Calculated properties

Cs<sub>3</sub>RbKNaAs<sub>2</sub> (P3m1); PET-OMat-S (machine-learned potential); ΔH<sub>f</sub> -0.30 eV atom⁻¹